Formula; Space group; System; Functional; Remark; Result
reaction of HF with Si(OH)3(OSiF3) in water to give SiF3(OH) and SiF(OH)3; -; solutes in molecular (undissociated) form, 1 M in pure water, implicit solvation only; ωB97M-V/SMD//B3LYP-D4; "checked against only a few measurements; the continuum hydrates HF too weakly"; "ΔG at 25 °C -34.9 kJ mol⁻¹; electronic reaction energy -23.5 kJ mol⁻¹"
the reaction CCHN* → CHC* + N* on Al/Ni-terminated NiAl(110); -; -; harmonic transition-state theory on rev-vdW-DF2; this method missed its lab check on barriers; "decadic logarithm of the forward rate coefficient in s⁻¹ at 200 °C 0.1; decadic logarithm of the forward rate coefficient in s⁻¹ at 300 °C 2.5; decadic logarithm of the forward rate coefficient in s⁻¹ at 400 °C 4.2; 300 °C reverse rate constant per site at unit coverages, log10(k/s⁻¹) 0.9"
4H-SiC; P63mc; interstitial O next to interstitial O, in its lowest form at each charge; DD-r2SCAN; not checked against measurements; "relaxation volume of the defect with charge 0 16.2 Å³; strain derivative of the formation energy in charge state 0 under tensile biaxial strain in the (001) plane -381 meV/%; strain derivative of the defect formation energy for uniaxial stress along [100] (tensile strain positive), charge state 0, minimum over defect orientations -178 meV/%; highest slope of formation energy vs. tensile strain among defect orientations, uniaxial stress along [100], charge 0 -100 meV/%"
Pt; Fm-3m; free-standing (111) nanofilm (thickness 0.23 nm), 1 ML thick; r2SCAN on rescaled PBEsol geometries; not checked against measurements; "E − E_bulk per atom at 0 K 1.353 eV per atom; energy relative to bulk, normalised to the nominal surface area (T = 0 K) 1.61 J/m²"